formula, symmetry, case, method, remark, result, experiment
Ga4GeSb2Se, I-42m, "sulfur dopant on an antimony site, 1 in 10", r2SCAN, doubtful, substitutional energy -0.46 eV, -
RbKAg2Te2(11-20), P-3m1, 7.1 Å film, SG4, -, VBM depth below vacuum 4.31 eV, -
FeSi-type ruthenium monosilicide, -, "cobalt dopant on a silicon site, 1 in 16", r²SCAN+rVV10, "doubtful: the moment doesn't fit the electron count, so bands are partly filled on this k-mesh", net spin magnetisation per cell 4.479 μ_B; max. atomic spin moment ms 2.292 μ_B, -
In2GaP3, Pmm2, "neutral indium-on-phosphorus antisite (site 1 of 4), 24-atom cell", PBEsol, -, average nearest-neighbor outward relaxation at the defect site 0.166 Å; maximum host-atom displacement Δr_max 0.180 Å, -
Pd3In, Pm-3m, -, PBEsol, -, bulk modulus 173 GPa, -
ScZnIn2, Cmcm, -, PBEsol, -, D(E) averaged from about 0.4 eV below to about 0.4 eV above EF 0.437 states/eV per atom, -
TiAl12(001), Im-3, 3.8 Å film, PBEsol, -, workfunction 4.21 eV, -
Sc14HfTi, Amm2, "neutral missing scandium atom (site 7 of 7), 32-atom cell", PBEsol, -, D(E) averaged from about 0.4 eV below to about 0.4 eV above EF 1.631 states/eV per atom, -
CaZn2P2, P-3m1, -, LDA, -, theoretical bandgap energy 0.71 eV, -
HfNb2Ga2(100), P4/mbm, 7.0 Å film, PBEsol+DMFT, -, maximum PM-phase persistent d-shell moment 0.299 μ_B; max. d-shell μ_inst 1.837 μ_B; QP mass enhancement 1.118, -
La4SnSe3(100), I4/mmm, 15.4 Å film, PBEsol, -, surface energy γ 0.59 J/m2, -
Zn3In2Se6, R3, "S substituting for Se (site 1 of 4), 1 in 18", PBEsol, -, substitutional energy -0.16 eV, -
MgTl2MnF6, Fm-3m, "S substituting for F, 1 in 18", r²SCAN+rVV10, "doubtful: the moment doesn't fit the electron count, so bands are partly filled on this k-mesh", theoretical largest energy gap near the Fermi level 1.795 eV; theoretical energy separation between the highest filled and lowest empty states 0.000 eV, -
Ti5Se4, I4/m, "Li substituting for Ti (12-fold site), 4% Li", rev-vdW-DF2, -, D(E) averaged from about 0.4 eV below to about 0.4 eV above EF 0.774 states/eV per atom, -
Mg4La4N4S3O, Cm, -, r2SCAN, -, average electron effective mass 0.45 m_e, -
Fe4PtNi, -, "slab cut parallel to the (110) plane, about 8 Å thick (on the ordered crystal's own axes), with Ru for the outermost Fe", PBEsol+DMFT, -, maximum PM-phase persistent d-shell moment 1.958 μ_B; max. d-shell μ_inst 2.475 μ_B; QP mass enhancement 2.893, -
L21 MnFe2Si, -, "chromium dopant on a manganese site, 1 in 8", PBEsol+DMFT, -, maximum PM-phase persistent d-shell moment 2.703 μ_B; max. d-shell μ_inst 3.042 μ_B, -
karrooite (magnesium dititanate), -, "selenium dopant on an oxygen site (next to 1 Mg and 3 Ti), 1 in 30", HLE16, -, theoretical largest energy gap near the Fermi level 1.595 eV; theoretical energy separation between the highest filled and lowest empty states 1.595 eV, undoped MgTi2O5 (Cmcm): band gap 3.6 eV (298 K)
Rb2VF2Br4(100), I4/mmm, 11.2 Å film, r2SCAN, -, magnetic moment per atom 0.11 μB per atom, -
La2Ru2Zn, C2/m, -, optPBE-vdW, -, D(E) averaged from about 0.4 eV below to about 0.4 eV above EF 0.749 states/eV per atom, -
YScAs, P4/nmm, -, optB86b-vdW, doubtful: it includes the strain energy of another functional's geometry, ΔHf -1.10 eV per atom, -
Ga3AlPSb3, P3m1, "(11-20) surface, 10.5 Å film", HISS+SOC, doubtful: this k-mesh is coarse for a metal, electron affinity 3.78 eV, -
Ta2W3(11-20), R-3m, 9.0 Å film, PBEsol, -, D(E) averaged from about 0.2 eV below to about 0.2 eV above EF 0.711 states/eV per atom, -
In2GeSiO7, Cm, "titanium dopant on an indium site, 1 in 6", HSE06, -, theoretical largest energy gap near the Fermi level 3.406 eV; theoretical energy separation between the highest filled and lowest empty states 1.097 eV; net spin magnetisation per cell 1 μ_B; max. atomic spin moment ms 0.724 μ_B, -
MgCdZn2O4, I-42m, "neutral missing cadmium atom, 32-atom cell", HSE06, "doubtful: the cell, or its vacuum, may be too small for this result", average nearest-neighbor outward relaxation at the defect site 0.307 Å; maximum host-atom displacement Δr_max 0.311 Å, -
hcp ruthenium, P63/mmc, "vanadium at a substitutional site, 4.17% V", OFR2, -, D(E) averaged from about 0.4 eV below to about 0.4 eV above EF 0.836 states/eV per atom, -
anticotunnite magnesium silicide(010), -, 4.2 Å film, LDA, -, workfunction 3.42 eV, -
M'-type lutetium tantalate, -, "neutral missing tantalum atom, 24-atom cell, from the pure elements", r2SCAN, -, formation energy E_f 17.86 eV, -
YMnPdSi2, -, "slab cut parallel to the (100) plane, about 8 Å thick, with Re for the outermost Mn", HSE06, -, theoretical bandgap energy 0.00 eV, -
La2Ni3Pd2Au2, Fmm2, -, WC, -, D(E) averaged from about 0.4 eV below to about 0.4 eV above EF 0.662 states/eV per atom, -
ZnIr2Se4, I41/amd, "antimony dopant on a selenium site, 1 in 16", HSE06, -, theoretical largest energy gap near the Fermi level 0.998 eV; theoretical energy separation between the highest filled and lowest empty states 0.000 eV, -
Ge8SSe6Te, P1, "neutral Se vacancy (site 2 of 6), 32-atom cell, from the pure elements", optB88-vdW, doubtful: it includes the strain energy of another functional's geometry, formation energy E_f 2.33 eV, -